According to r2SCAN, Co₃PdGeSi₃ (R3) (pressurized to 5 GPa) has a density of states within about 0.2 eV of the Fermi energy of 0.416 states/eV per atom.
According to rev-vdW-DF2, KCl2 (Fm-3m) has a density of states within about 0.2 eV of the Fermi energy of 2.417 states/eV per atom, a mean Fermi velocity ⟨vF⟩ of 1.738 10⁵ m/s and a structural energy difference relative to the C2/m form of 329.3 meV/atom.
According to OFR2, AlAu₆La₂ (P3̄m1) has a density of states within about 0.2 eV of the Fermi energy of 0.431 states/eV per atom.
According to MS2, Mg2ScAu2Ga2 (R-3m) has a density of states within about 0.2 eV of the Fermi energy of 0.336 states/eV per atom.
At the r2SCAN level, Zn₂Ba₂As₂O (I4/mmm) shows a density of states within about 0.2 eV of the Fermi energy of 0.191 states/eV per atom.
According to r2SCAN, SnGa₂Co₂ (P3̄m1) has a density of states within about 0.2 eV of the Fermi energy of 0.697 states/eV per atom, an isotropic shear modulus μ (Hill approximation) of 64.80 GPa, an isotropic Young's modulus in the Voigt–Reuss–Hill (VRH) scheme of 169.2 GPa, a second-order elastic constant C11 of 234.6 GPa, a second-order elastic constant C12 of 106.8 GPa and a second-order elastic constant C13 of 82.60 GPa.
According to r2SCAN, Zn₂CuAu (Pmmn) ((001)-plane biaxial strain: -0.8%) has a density of states within about 0.2 eV of the Fermi energy of 0.278 states/eV per atom.
At the r2SCAN level, TiZrN₂ (C2/m) ([100] axis strained by -4.5%, remaining dimensions unchanged) shows a density of states within about 0.2 eV of the Fermi energy of 0.362 states/eV per atom, an E_strain of 34.27 meV/atom and a uniaxial stress (tension positive) of -22.64 GPa.
According to PBEsol, Fe2KSe2 (I4/mmm) has a density of states within about 0.2 eV of the Fermi energy of 0.486 states/eV per atom, a DOS spin polarization near EF of 33.47 %, a largest on-site spin moment of 2.716 Bohr magnetons, a magneto-crystalline anisotropy energy per atom (positive values indicate an easy axis) of 0.108 meV/atom, a volumetric magnetocrystalline anisotropy Kmc (positive for easy axis, negative for easy plane) of 0.868 MJ/m³ and an atomic orbital magnetic moment (most magnetic element) of 0.083 Bohr magnetons.
At the HSE12s level, Hf₅As₄ (I4/m) shows a density of states within about 0.2 eV of the Fermi energy of 0.458 states/eV per atom.
According to LAK, BeZn₃N₂O (P4/mmm) has a density of states within about 0.2 eV of the Fermi energy of 0.039 states/eV per atom.
According to HSE06, Cu₂Pt₃Ba (P6/mmm) has a density of states within about 0.2 eV of the Fermi energy of 0.215 states/eV per atom, an isotropic shear modulus μ (Hill approximation) of 61.57 GPa, an isotropic Young's modulus in the Voigt–Reuss–Hill (VRH) scheme of 159.4 GPa, a second-order elastic constant C11 of 216.3 GPa, a second-order elastic constant C12 of 91.14 GPa and a second-order elastic constant C13 of 79.26 GPa.
According to rVV10, MoTiSnS₆ (P3m1) has a density of states within about 0.2 eV of the Fermi energy of 0.265 states/eV per atom.
At the PBEsol level, AlW₄Mo₅ (P4/mmm) (lattice parameters set to Ta₅W₄Al values) shows a density of states within about 0.2 eV of the Fermi energy of 0.774 states/eV per atom, an isotropic shear modulus μ (Hill approximation) of 87.31 GPa, an isotropic Young's modulus in the Voigt–Reuss–Hill (VRH) scheme of 227.6 GPa, a second-order elastic constant C11 of 341.0 GPa, a second-order elastic constant C12 of 117.4 GPa and a second-order elastic constant C13 of 131.7 GPa.
According to PBEsol, Co₂Ca₂N₃ (C2/m) (pressurized to 15 GPa) has a density of states within about 0.2 eV of the Fermi energy of 0.753 states/eV per atom and a largest on-site spin moment of 0.000 Bohr magnetons.
According to r2SCAN, chromium diboride (R3̄m) (+2.4% biaxial strain parallel to (101̄0), zero out-of-plane strain) has a density of states within about 0.2 eV of the Fermi energy of 0.400 states/eV per atom, an E_strain of 20.70 meV/atom and an average in-plane stress (tensile positive) of 16.93 GPa.
According to LDA, 1T-niobium diselenide ([112̄0] axis strained by +2.4%, remaining dimensions unchanged) has a density of states within about 0.2 eV of the Fermi energy of 0.571 states/eV per atom, a mean Fermi velocity ⟨vF⟩ of 4.844 10⁵ m/s, an E_strain of 5.481 meV/atom and a uniaxial stress (tension positive) of 3.463 GPa.
At the vdW-DF2 level, Cu₇Nb (Fm3̄m) (lattice parameters set to CrCu₇ values) shows a density of states within about 0.2 eV of the Fermi energy of 0.966 states/eV per atom.
According to r2SCAN, ScAu6Bi (P4/mmm) (on the lattice of ScPd6Bi) has a density of states within about 0.2 eV of the Fermi energy of 0.491 states/eV per atom.
According to TPSS, Ir₆NbTa (P6̄m2) has a density of states within about 0.2 eV of the Fermi energy of 0.346 states/eV per atom.
According to HSE06, HfZrNbSb (I4/mmm) has a density of states within about 0.2 eV of the Fermi energy of 0.435 states/eV per atom.
According to HSE06, WMoGe₄ (Cmmm) has a density of states within about 0.2 eV of the Fermi energy of 0.074 states/eV per atom.
At the LDA level, triiron silicide (Fm3̄m) (under uniaxial strain of +2.4% in the [001] direction) shows a density of states within about 0.2 eV of the Fermi energy of 1.103 states/eV per atom, a mean Fermi velocity ⟨vF⟩ of 1.679 10⁵ m/s, a DOS spin polarization near EF of 35.68 % and a largest on-site spin moment of 2.335 Bohr magnetons. In experiments on unstrained Fe3Si (D0_3 (AlFe3 type), Fm-3m), the ordered moment is 2.2 μB (for Fe, 0 K, C site).
At the PBEsol level, Pd₅Co (Cmmm) shows a density of states within about 0.2 eV of the Fermi energy of 1.420 states/eV per atom, a DOS spin polarization near EF of -53.93 %, a largest on-site spin moment of 2.109 Bohr magnetons, a magneto-crystalline anisotropy energy per atom (positive values indicate an easy axis) of -0.024 meV/atom, a volumetric magnetocrystalline anisotropy Kmc (positive for easy axis, negative for easy plane) of -0.271 MJ/m³ and an atomic orbital magnetic moment (most magnetic element) of 0.122 Bohr magnetons.
According to WC, Bi2Se3 (R-3m) (at 2 GPa) has a density of states within about 0.2 eV of the Fermi energy of 0.237 states/eV per atom.
According to PBEsol, Ru₃Ta (Pmm2) has a density of states within about 0.2 eV of the Fermi energy of 0.975 states/eV per atom and a mean Fermi velocity ⟨vF⟩ of 3.739 10⁵ m/s.
According to rev-vdW-DF2+SOC, MoCrV₂ (P4/mmm) has a density of states within about 0.2 eV of the Fermi energy of 0.831 states/eV per atom.
At the r2SCAN+SOC level, Al₃Au₃Zr₂Sc (Amm2) shows a density of states within about 0.2 eV of the Fermi energy of 0.363 states/eV per atom.
At the N12 level, AlZr₃C (Pm3̄m) ((001)-plane biaxial strain: -0.5%) shows a density of states within about 0.2 eV of the Fermi energy of 0.417 states/eV per atom, an E_strain of 1.149 meV/atom and an average in-plane stress (tensile positive) of -1.758 GPa.
According to optB88-vdW, Ga₆AuLa (P4/mmm) ((001)-plane biaxial strain: +3%) has a density of states within about 0.2 eV of the Fermi energy of 0.304 states/eV per atom.
At the PBEsol level, RuCo₄Ir₃ (Cm) shows a density of states within about 0.2 eV of the Fermi energy of 1.323 states/eV per atom, a DOS spin polarization near EF of 3.38 % and a largest on-site spin moment of 0.818 Bohr magnetons.
At the MS-B86bl level, PdPt₂Ta (Pmmn) ((001)-plane biaxial strain: -1.6%) shows a density of states within about 0.2 eV of the Fermi energy of 0.413 states/eV per atom.